When Cs3MnO3 (P-1) is calculated with r2SCAN, the ⟨μ_spin(Mn)⟩ including induced moments is 3.95 Bohr magnetons.
We ran r²SCAN+U on triclinic FeNbF₆ (No. 2) and found that its ⟨μ_spin(Fe)⟩ including induced moments is 4 Bohr magnetons and its ⟨μ_spin(Nb)⟩ including induced moments is 1 Bohr magnetons.
We ran r²SCAN+U+rVV10 on rhombohedral K₄MnBr₆ (No. 167) and found that its ⟨μ_spin(Mn)⟩ including induced moments is 5 Bohr magnetons.
We ran r²SCAN+U+rVV10 on MnTa2F12 (P-1) and found that its ⟨μ_spin(Mn)⟩ including induced moments is 5 Bohr magnetons.
We ran r2SCAN on monoclinic BaGd₂Si₃O₁₀ (No. 11) and found that its ⟨μ_spin(Gd)⟩ including induced moments is 7 Bohr magnetons.
We ran r²SCAN+U on MnZrSnO6 (P42nm) and found that its ⟨μ_spin(Mn)⟩ including induced moments is 3 Bohr magnetons.
We ran r2SCAN on SrMnOSe (P21/m) and found that its ⟨μ_spin(Mn)⟩ including induced moments is 5 Bohr magnetons.
We ran r2SCAN on RbAgMnSe2 (Cmme) and found that its ⟨μ_spin(Mn)⟩ including induced moments is 4.8 Bohr magnetons.
We ran r²SCAN+U on monoclinic Na₃CoF₇ (No. 8) and found that its ⟨μ_spin(Co)⟩ including induced moments is 1 Bohr magnetons.
We ran r²SCAN+U on triclinic V₂MoSiO₆ (No. 1) and found that its ⟨μ_spin(Mo)⟩ including induced moments is 3 Bohr magnetons.
When tetragonal BaPrMn₂O₆ (No. 123) is calculated with r2SCAN, the ⟨μ_spin(Mn)⟩ including induced moments is 3.49 Bohr magnetons.
When Cs2LaGdS4 (P-3m1) is calculated with r²SCAN+rVV10, the ⟨μ_spin(Gd)⟩ including induced moments is 7 Bohr magnetons.
We ran r²SCAN+U on alpha-PbCl2-type MnF₂ and found that its ⟨μ_spin(Mn)⟩ including induced moments is 5 Bohr magnetons.
When cubic Ba₂YFeO₆ (No. 225) is calculated with r²SCAN+U, the ⟨μ_spin(Fe)⟩ including induced moments is 3 Bohr magnetons.
We ran r²SCAN+U+rVV10 on tetragonal K₃CuCl₅ (No. 97) and found that its ⟨μ_spin(Cu)⟩ including induced moments is 1 Bohr magnetons.
We ran r²SCAN+U on rhombohedral Ni₂CoTeO₆ (No. 146) and found that its ⟨μ_spin(Co)⟩ including induced moments is 3 Bohr magnetons.
We ran r2SCAN on orthorhombic CdZnMnTe₃ (No. 44) and found that its ⟨μ_spin(Mn)⟩ including induced moments is 4.88 Bohr magnetons.
When cubic Sr₄NiFe₃O₁₂ (No. 229) is calculated with r2SCAN, the ⟨μ_spin(Fe)⟩ including induced moments is 3.99 Bohr magnetons.
When monoclinic Y₃CoBi (No. 11) is calculated with r2SCAN, the ⟨μ_spin(Co)⟩ including induced moments is 2.24 Bohr magnetons.
When BaReO4 (I41/a) is calculated with r2SCAN, the ⟨μ_spin(Re)⟩ including induced moments is 1 Bohr magnetons.
When monoclinic CaTiF₅ (No. 14) is calculated with r²SCAN+U, the ⟨μ_spin(Ti)⟩ including induced moments is 1 Bohr magnetons.
When orthorhombic KGd₂AgSe₄ (No. 63) is calculated with r²SCAN+rVV10, the ⟨μ_spin(Gd)⟩ including induced moments is 7 Bohr magnetons.
When tetragonal ZrNi₄As₂ (No. 136) is calculated with r2SCAN, the ⟨μ_spin(Ni)⟩ including induced moments is 0.11 Bohr magnetons.
We ran r²SCAN+U on tetragonal Ca₂MnO₃ (No. 139) and found that its ⟨μ_spin(Mn)⟩ including induced moments is 5 Bohr magnetons.
We ran r2SCAN on monoclinic CrRh (No. 12) and found that its ⟨μ_spin(Cr)⟩ including induced moments is 2.91 Bohr magnetons.
We ran r2SCAN on orthorhombic CsTlRuF₆ (No. 44) and found that its ⟨μ_spin(Ru)⟩ including induced moments is 2 Bohr magnetons.
We ran r²SCAN+U+rVV10 on MoSeCl3 (C2/c) and found that its ⟨μ_spin(Mo)⟩ including induced moments is 2 Bohr magnetons.
We ran r2SCAN on FeRh2Se4 (C2/m) and found that its ⟨μ_spin(Fe)⟩ including induced moments is 3.8 Bohr magnetons.
We ran r2SCAN on orthorhombic RhPt₂ (No. 71) and found that its ⟨μ_spin(Rh)⟩ including induced moments is 1.1 Bohr magnetons and its ⟨μ_spin(Pt)⟩ including induced moments is 0.43 Bohr magnetons.
When tetragonal TiNiRhSn (No. 119) is calculated with r2SCAN, the ⟨μ_spin(Ni)⟩ including induced moments is 1.02 Bohr magnetons.
We ran r²SCAN+U+rVV10 on monoclinic KCuCoCl₅ (No. 15) and found that its ⟨μ_spin(Cu)⟩ including induced moments is 1 Bohr magnetons and its ⟨μ_spin(Co)⟩ including induced moments is 3 Bohr magnetons.
When tetragonal Sr₂FeVO₆ (No. 123) is calculated with r2SCAN, the ⟨μ_spin(Fe)⟩ including induced moments is 4.82 Bohr magnetons.